According to EV93, a (10-10) film of La6AlSb2 (about 7 Å thick (on the ordered crystal's own axes)) has a work function of 2.4 eV. According to PBEsol+DMFT, the point defect Pt_Co in cubic CoGaIrV (F-43m) (1/8 substitution) has a max. long-lived d moment (PM state) of 1.389 μ_B and an instantaneous d-shell moment (maximum over sites) of 1.910 μ_B. At the WC level, trigonal CaNi₃Sr (P3m1) shows a computed bandgap of 0.0 eV. At the r2SCAN level, the point defect Al_Cd (site 2 of 2) in orthorhombic Cd₃Hg₂S₄Se (F222) (1/9 substitution) shows a unit-cell parameter a of 5.933 Å, a lattice constant b of 5.940 Å, a unit-cell edge length c of 29.70 Å, a doped-site bond distance d_avg, averaged over the 4 nearest neighbours of 2.286 Å and a relative change in mean atomic volume of -0.538 %. According to PBEsol, the point defect Sc_Ti in tetragonal Ba₂O₆TiZr (P4mm) (1/4 substitution) (remark: doubtful: the moment doesn't fit the electron count, so bands are partly filled on this k-mesh) has a net magnetic moment of the simulation cell (spin only) of 0.749 μ_B and a highest spin moment of any atom of 0.095 μ_B. At the r2SCAN level, the (010) orthorhombic Cu₅Ni surface (Amm2) (3.8 Å slab) shows a magnetization M of 0.1 μB per atom. According to PBEsol, a neutral C interstitial in MnFeCoNi (I-4m2) (32-atom cell) has a maximum host-atom displacement of 0.150 Å. At the PBEsol level, monoclinic NVZr₃ (C2/m) shows a mean atomic volume of 17 Å3/atom. At the HSE06 level, the point defect Pt_Ir in tetragonal IrMg₅Pd₄ (P4/mmm) (1/4 substitution) shows a density of states within about 0.4 eV of the Fermi energy of 0.220 states/eV per atom. At the PBEsol level, Ca6AuZn5 (Cmmm) shows a mean atomic volume of 23 Å3/atom. At the r2SCAN level, the point defect Pd_Pt (next to 6 Pt and 6 Rh) in monoclinic Pt₇Rh₅ (C2/m) (1/21 substitution) shows a density of states within about 0.4 eV of the Fermi energy of 1.536 states/eV per atom. At the optPBE-vdW level, ScNi2Ga (Fm-3m) shows a density of states within about 0.4 eV of the Fermi energy of 0.675 states/eV per atom. According to r2SCAN+rVV10, tetragonal FeGa₅Zr (P4/mmm) has a density of states within about 0.4 eV of the Fermi energy of 0.368 states/eV per atom. At the HSE06 level, the (010) orthorhombic RuTa surface (Cmmm) (10.1 Å slab) (remark: doubtful: it includes the strain energy of another functional's geometry) shows a surface energy σ of 3.0 J m⁻². At the HSE06 level, the point defect V_Al⁰ (site 2 of 4) in tetragonal ordered Ga₀.₁₂₅Al₀.₈₇₅P (P-42m) (64 atoms per supercell) shows a mean outward relaxation of the nearest neighbours around the defect of 0.001 Å and a maximum host-atom displacement of 0.029 Å. According to HSE06, the (101) tetragonal PtRh₄Ti₅ surface (P4/mmm) (11.4 Å slab) has a density of states within about 0.2 eV of the Fermi energy of 0.428 states/eV per atom. According to HSE06, the (110) cubic Ba₂GaSn₆ surface (Fm-3m) (10.8 Å slab) (remark: doubtful: the cell's symmetry or starting geometry may have kept it from a lower structure) has a work function of 3.5 eV. At the r2SCAN level, the point defect Cd_Mg in tetragonal CuIrMg₄ (I422) (1/32 substitution) shows a unit-cell parameter a of 6.340 Å, a unit-cell edge length c of 5.371 Å, a doped-site bond distance d_avg, averaged over the 15 nearest neighbours of 3.145 Å and a relative change in mean atomic volume of 0.101 %. According to HSE12s, the point defect Au_Cu (next to 7 Cu, 2 Ni and 3 Zn) in triclinic Cu₇NiZn₄ (P-1) (1/14 substitution) has a density of states within about 0.4 eV of the Fermi energy of 0.236 states/eV per atom. At the SevenNet-l3i5 (machine-learned potential) level, the (110) L21 AlCo₂Ta surface (6.2 Å slab) shows a surface energy σ of 1.9 J m⁻². At the BEEF-vdW level, the (100) tetragonal Ag₂MgS₄Ti surface (I-4) (14.1 Å slab) shows an E_vac − E_CBM of 5.0 eV. According to r2SCAN, the (100) surface of Pd4Ag3Ga (I4/mmm) (6.2 Å film) has a surface energy σ of 1.3 J m⁻². According to PBEsol, orthorhombic NaNiO₂ (sodium nickel oxide) (Pmmn) has a ΔEf of -1.2 eV/atom. At the LDA level, the point defect O_N in tetragonal NPtRhSr₂ (P4/mmm) (doped with 25% oxygen) shows a density of states within about 0.4 eV of the Fermi energy of 0.377 states/eV per atom. According to HSE06, the (110) thortveitite-type manganese pyroarsenate surface (10.4 Å slab) (remark: not the ground state) has an IP of 7.0 eV. At the HSE06 level, the (110) cubic AlCo₂Si surface (Fm-3m) (7.9 Å slab) shows a magnetization M of 0.4 μB per atom. At the HSE06 level, the point defect Ga_Ge (site 3 of 3) in orthorhombic ordered Ge₀.₇₅Si₀.₂₅ (Pmc2₁) (1/24 substitution) shows a computed maximum gap around the Fermi energy of 0.561 eV and a computed energy gap between occupied and unoccupied states of 0.000 eV. At the LDA level, the (110) tetragonal CrN₂Ni surface (I-42d) (6.1 Å slab) (remark: doubtful: it includes the strain energy of another functional's geometry) shows a surface energy σ of 1.9 J m⁻². According to PET-OMat-S (machine-learned potential), orthorhombic Ge₂MoSi₂W (Cmmm) has a mean atomic volume of 14 Å3/atom. At the revTPSS level, tetragonal GeScTi (P4/nmm) shows a density of states within about 0.4 eV of the Fermi energy of 0.871 states/eV per atom. According to HSE06, Sr substituting for Ca in Ca2RhAgN (P4/mmm) (1 in 12) has a substitutional energy of 0.3 eV. According to r2SCAN, the (110) tetragonal IrRu₂Sc₃ surface (P4/mmm) (9.0 Å slab) has an avg. NN distance rNN of 2.716 Å, a slab thickness d between the centres of the outermost atoms of 6.830 Å and a shortest interatomic distance d_min of 2.688 Å.